Calculated properties

At the MACE-MPA-0+D3(BJ) (machine-learned potential) level, neutral antisite aluminum on the scandium sublattice in rhombohedral scandium aluminum oxide (ScAlO3) [R3c] (40-atom cell, from the pure elements) shows a defect formation energy of 1.77 eV.
According to LDA, the (100) facet of orthorhombic Si2CGe [Pmn2_1] (6.8 Å film) (remark: doubtful: it includes the strain energy of another functional's geometry) has a surface energy of 1.43 J/m².
At the MACE-MPA-0 (machine-learned potential) level, the (110) facet of orthorhombic TiCoCu2 intermetallic [Pmmm] (8.7 Å film) shows a surface energy of 1.43 J/m².
According to LDA, a 2D form of monoclinic cadmium titanium chloride (CdTiCl6) [C2] (1 layer) has a cleavage energy of 0.17 J/m².
According to WC, Ga substituting for Si (site 1 of 3) in orthorhombic BaSi2 [Pnma] (1 in 16) (remark: doubtful) has a net spin moment of the cell of 0.477 μB and a largest spin moment on one atom of 0.098 μB.
According to PBEsol, the (10-10) facet of hexagonal platinum palladium silicide (PtPdSi) [P-62m] (16.7 Å film) has a work function of 4.95 eV.
According to PBE, the (110) facet of bcc Ta (9.4 Å film) has a mean distance to the nearest neighbour of 2.790 Å, a distance between the film's outermost nuclei of 6.832 Å and a shortest distance between two atoms of 2.790 Å.
At the HSE06@PBE level, a slab model of the (010) surface of hafnium oxide (HfO2) (about 8 Å thick, with W for the outermost Hf) shows a computed smallest direct gap of 2.852 eV.
At the PBE+D3(BJ) level, monoclinic Sn5S3Se7 [Cm] shows a mean electron mass of 0.32 electron masses.
At the PBEsol level, the neutral oxygen self-interstitial in tetragonal SnZn4SiO8 [I-4] (28-atom cell, from the pure elements) shows a defect formation energy of 1.59 eV.
At the PBEsol level, the (101) surface of LaRu2P2 [I4/mmm] (11.3 Å film) shows a density of states within about 0.2 eV of the Fermi level of 0.704 states/eV per atom.
According to MACE-MPA-0 (machine-learned potential), monoclinic yttrium lutetium tantalum oxide (YLuTa2O8) [C2] has a volume of 12.3 Å³ per atom.